Q: What does rev-vdW-DF2 give for CH2 adsorbed on the CH3-precovered Si-terminated NiSi2(111) surface (5.2 CH3/nm²) (1.15 nm² cell) (remark: this method missed its lab check on clean surfaces)?
A: The formation energy (against CH4(g) and H2(g)) is 1.12 eV and the change in adsorption energy from the clean surface (positive if weaker) is 0.06 eV.

Q: What does r²SCAN ΔSCF give for a Zn atom (with a share of the trapped electrons; neighbours O at 1.98, 2.05 and 2.12 Å; nearest metal Zn at 2.37 Å; 2.39 Å from the defect) at interstitial H (charge -1; as a hydroxyl; nearest metals Zn at 2.4 Å, Zn at 2.5 Å, Zn at 2.7 Å, Zn at 2.8 Å and Zn at 2.8 Å) in amorphous indium zinc oxide with an atomic In:Zn ratio of 1:5 (remark: not checked against measurements; a learned potential made the glass; it may ionize in a larger cell; metals trap two of the electrons, and in HSE06 such forms are almost never as stable as charge +1; without the cell's charged background, about 0.2 eV higher per unit of positive charge)?
A: The core-level Zn 2p binding-energy shift (relative to its element's mean in the defect-free film) is -0.02 eV.

Q: What does r²SCAN+rVV10 give for (Y,Si):ZrO2, tetragonal P42/nmc, 12.5% Y plus 6.25% Si cation-site substitution with compensating vacancies on 3.12% of O sites (stress-free, one quasi-random Zr26Y4Si2O62 cell) (remark: the tetragonal cell is distorted, and is tetragonal only on average)?
A: The mean Born effective charge of Y is 3.95 e, the mean Born effective charge of Zr is 5.35 e, the mean Born effective charge of Si is 3.62 e and the mean Born effective charge of O is -2.62 e.

Q: What does r²SCAN on r²SCAN+rVV10 geometries give for a C atom (bonded to 3 H and Si; one of 3 alike) of intact adsorbed SiMe3Cl on bare β-Ga2O3(010) (coverage 0.73 per nm²) (remark: the surface is metastable, as it has a lower form; at best metastable, as a reacted form is lower)?
A: The Bader charge of C (ground state) is -0.76 e, the Bader charge of C (with the core hole, counting its charge) is -1.40 e, the adsorbate's gain of Bader electrons with the core hole (which overstates the charge transfer) is 0.10 and the range of the initial-state C 1s shifts over the like atoms (highest less lowest) is 0.52 eV.

Task: estimate the ωB97X-D3(BJ) result for the product complex for the gas-phase ligand-exchange reaction HfF4 + GeH4 → HfHF3 + GeH3F (singlet).
Answer: entropy at 298 K and 1 bar relative to the separated reactants -112.4 J/(mol K) and total Hirshfeld charge on the first reactant's atoms -0.18 e

Task: estimate the r²SCAN on HSE06 geometries result for a Hg substitutional on Si (Hg_Si) in zinc blende SiGe (F-43m) (an ordered alloy, charge -1, spin 1/2, about Cs symmetry, nucleus: Si with 4 Ge at 2.39 to 2.41 Å, 6.15 Å from the atom with the most spin, mean of 2 alike) (remark: sensitive to the k-mesh; the isotropic part lacks core polarization).
Answer: isotropic ²⁹Si hyperfine coupling a -16.0 MHz and axial ²⁹Si hyperfine coupling b (A∥ = a + 2b) -3.81 MHz

Task: estimate the r²SCAN+rVV10 result for polar orthorhombic (Pca21) HfO2 with uncompensated vacancies on 3.12% of the O sites (clamped to the polar phase's (111) plane at +2% biaxial strain, in its own lowest orientation, Hf32O62 cell) (remark: not checked against measurements).
Answer: shortest edge of the pseudocubic cell 5.058 Å, middle edge of the pseudocubic cell 5.059 Å and longest edge of the pseudocubic cell 5.278 Å

Task: estimate the ωB97M-V/SMD//B3LYP-D4 result for NH3-promoted hydrolytic cleavage of the Si–N bond of Si(OSiH3)3-NHSiH3 (a cluster representing silicon oxynitride) in water (3 further explicit waters, etchant at 1 mol/L, associative path) (remark: this method missed its lab check; in ωB97M-V/SMD it lies below a neighboring minimum, so is no barrier from that side).
Answer: Gibbs energy of the second transition state relative to the separated reactants (H transfer, 25 °C) 48.9 kJ/mol

Q: What does PBEsol ΔSCF on r²SCAN+rVV10 geometries give for a C atom (bonded to 3 C and Ru; one of 2 alike) of intact adsorbed (2,4-dimethylpentadienyl)(ethylcyclopentadienyl)ruthenium on pristine molybdenum (110) substrate (coverage 0.89 per nm²) (remark: its lab check passed, but had no case like this; partly dissociated, with a bond stretched by over 18%)?
A: The core-level C 1s binding energy (from the Fermi level, calibrated to one measured line) is 284.96 eV.

Task: estimate the r2SCAN result for an O atom (bonded to 1 In, 1 Ga and 2 Zn; 3.79 Å from the defect) at interstitial H (charge +1; as a hydroxyl; nearest metals Ga at 2.4 Å, Ga at 2.5 Å, Ga at 2.5 Å, Zn at 2.6 Å and In at 3.1 Å) in amorphous multicomponent oxide with In, Ga and Zn cations in a mole ratio of 1:3:2 (remark: not checked against measurements; a learned potential made the glass; without the cell's charged background, about 0.2 eV higher per unit of positive charge; with the core hole its sign may differ).
Answer: initial-state O 1s binding-energy shift (relative to its element's mean in the defect-free film) 0.04 eV and initial-state O 1s binding-energy shift (relative to the same atom without the defect) 0.09 eV

Task: estimate the PBEsol result for the band of the Ge-H stretch of GeH bonded to three Ge (4 modes per cell) at the reacting site before the step S-H* + HfCl4 → S-HfCl3* + HCl on SH/H-terminated Ge(100)-(2×1) (one of each per dimer, all SH on the same side of the dimer row) (1.3 nm² cell).
Answer: harmonic wavenumber (intensity-weighted mean) 2011 cm-1

Task: estimate the PBEsol on HSE06 geometries result for interstitial Co (Co_i) in alpha-alumina (charge +2, spin 3/2, about Ci symmetry, nucleus: O with 4 Al at 1.90 to 2.08 Å and 1 Co at 1.99 Å, 1.99 Å from the atom with the most spin, mean of 4 alike).
Answer: isotropic ¹⁷O hyperfine coupling a -14.7 MHz, axial ¹⁷O hyperfine coupling b (A∥ = a + 2b) -4.44 MHz, quadrupole coupling eQVzz/h of ¹⁷O 1.78 MHz and net spin on the atom (in its Voronoi cell) 0.086 electrons

Task: estimate the DD-r²SCAN result for a Sb substitutional on Si (Sb_Si) in sinoite (disilicon dinitride oxide) (net spin 1 μB at charge -2 and 0 μB at charge -3, in a metastable form at charge -2) (remark: one charge is never the lowest (negative U); the same atoms are lower as another defect; such values missed their lab check).
Answer: vertical emission energy if radiative (electron capture at charge -2) 0.45 eV, vertical photoionization energy (electron release from charge -3) 3.18 eV, vertical emission energy if radiative (hole capture at charge -3) 4.87 eV and vertical photoionization energy (hole release from charge -2) 7.59 eV

Task: estimate the harmonic transition-state theory on optB88-vdW//rev-vdW-DF2 result for the reaction Me-amd* + NH3* → HMe-amd* + NH2* on Co(0001) (HMe-amd: N,N'-dimethylacetamidine, Me-amd: N,N'-dimethylacetamidinate) (remark: the same calculation in rev-vdW-DF2 missed its lab check on barriers).
Answer: log10 of the forward rate constant in s⁻¹ (200 °C, per site at unit coverages) 2.8, log10 of the forward rate constant in s⁻¹ (300 °C, per site at unit coverages) 4.3, log10 of the forward rate constant in s⁻¹ (400 °C, per site at unit coverages) 5.3 and log10 of the backward rate constant in s⁻¹ (300 °C, per site at unit coverages) 9.3

Task: estimate the HISS result for an amorphous Al2O3/bixbyite In2O3(001) heterostructure containing a near-interface N_O center with extra H (2.5 Å into the bixbyite In2O3 from interface 1) (remark: one site in one model; includes a wider rearrangement of the stack; an unsure charge correction; the passivant doesn't stay bonded at the defect; its depth differs with its charge; not checked against measurements).
Answer: passivation reaction energy (negative if exothermic) exchanging atoms with H2 molecules (Fermi level at mid-gap of bixbyite In2O3) -1.88 eV

Q: What does r²SCAN+rVV10 give for the short-circuited TiN(111)/Pca2_1-Hf0.5Zr0.5O2(001)/TiN(111) heterostructure with each electrode terminated by its Ti plane (8 cation planes thick, ordered alloy, rock-salt TiN strained to fit the film, single domain, polarization counted from cubic fluorite, with Ga in place of all the outermost cations and 1/2 O removed for each outermost cation at its top interface, polarized away from the top interface, at the interface that the polarization points toward) (remark: not checked against measurements; an interface reacted; the film became distorted at an interface; the film reconstructed here)?
A: The areal density of contacts from the film's Zr to the electrode's Ti is 13.9 per nm², the shortest length of contacts from the film's Zr to the electrode's Ti is 2.90 Å and the mean length of contacts from the film's Zr to the electrode's Ti is 3.39 Å.